DFT results

MoRuGe2 in P21; PET-OMAD-S (machine-learned potential); vt (polycrystal) 3.118 km/s; Debye temperature derived from elastic moduli 423.9 K